Calculated properties

formula	space group	system	functional	remark	A_iso(¹³⁹La) [MHz]	anisotropic HF constant b of ¹³⁹La (defined by A∥ = a + 2b) [MHz]
A-lanthanum sesquioxide	-	lanthanum-site germanium next to an oxygen interstitial, charge 0, spin 1/2, about C1 symmetry, nucleus: La with 7 O at 2.36 to 2.72 Å, 2.49 Å from the atom with the most spin	DD-PBE0 on HSE06 geometries	this charge is never the stable one; the isotropic part lacks core polarization	68.8	27.7
HfZrO4 (hafnium zirconate)	Pc	hafnium-site lanthanum next to zirconium-site yttrium, polar orthorhombic phase, Hf and Zr in alternate (001) planes, charge -1, spin 1/2, about C1 symmetry, nucleus: La with 8 O at 2.22 to 3.07 Å, part of the defect, 4.71 Å from the atom with the most spin	r2SCAN on HSE06 geometries	this charge is never the stable one; the defect's images may have set the spin's place; the isotropic part lacks core polarization	37.5	21.5
alpha-Al2O3	R-3c	Cl on O's site next to La on Al's site, charge 0, spin 1/2, about C1 symmetry, nucleus: La with 8 O at 2.16 to 2.81 Å and 1 Cl at 2.61 Å, part of the defect and with the most spin	HSE	this charge is never the stable one; the isotropic part lacks core polarization	68.2	21.1